r2SCAN gives Li2MgSiTe4 (I-42m, tetragonal) ([100] axis strained uniaxially by +1%) an elastic strain energy of 0.220 meV/atom and an applied uniaxial stress (σ > 0 for tension) of 0.234 GPa. HISS gives Ta5V (Cmmm) (+1.5% biaxial strain in the (010) plane) an electronic density of states near the Fermi level (within about 0.2 eV) of 0.943 states/eV per atom, an elastic strain energy of 7.532 meV/atom and a mean in-plane stress (negative in compression) of 3.540 GPa. PET-MAD-S 1.6 (machine-learned potential) predicts that LiS2 (P2_1/c, monoclinic) has a lowest optical phonon frequency at Γ (imaginary shown as negative) of -157.1 1/cm. MACE-MPA-0 (machine-learned potential) predicts that silver gallium ditelluride (AgGaTe2) (I-42d, tetragonal) has a lowest optical phonon frequency at Γ (imaginary shown as negative) of 33.56 1/cm.